{"formula": "orthorhombic GeTi2O6", "sg": "C222", "xc": "rigid-ion Morse (force field)", "remark": "without LO-TO splitting", "ω_max(Γ) [cm⁻¹]": 1006}